Calculated properties

r2SCAN gives TiNbC (R-3m) a formation energy of -0.67 eV/atom.

PBEsol gives NiCu3 (Pmmm) a formation energy of 0.01 eV/atom.

LAK gives Mg4NbPN6 (Cm) (remark: doubtful: it includes the strain energy of another functional's geometry) a formation energy of -1.17 eV/atom.

r2SCAN predicts that Cs2Ni2CoS4 (Fmmm) has a formation energy of -0.88 eV/atom.